{"formula": "NbCoB", "sg": "Pnma", "xc": "r2SCAN", "compression modulus [GPa]": 273}